DFT results

Calculations on GaMgInO₄ in R3m, No. 160 (7.5 GPa) with DFT (PBEsol) yield a m_e* of 0.26 m_0.
With DFT (PBEsol), we obtain for MgGeZnO₃ in P3m1, No. 156 a m_e* of 0.76 m_0.